crystal	symmetry	functional	result
wurtzite-derived Mg₂N₃Sb	-	HSE06	theoretical lowest direct bandgap 2.70 eV
cubic K₂S₃Sn₂	I2₁3	HSE06	theoretical lowest direct bandgap 1.61 eV
tetragonal InNaTe₂	I4/mcm	HSE06	theoretical lowest direct bandgap 1.56 eV; theoretical energy gap including spin-orbit interaction 1.28 eV
kermesite (OS₂Sb₂)	P-1	HSE06	theoretical lowest direct bandgap 1.98 eV